We ran r2SCAN+rVV10 on C10H14B2Cl4N2O4Pt (P-1, triclinic) and found that its electron band mass is 4.00 m_0.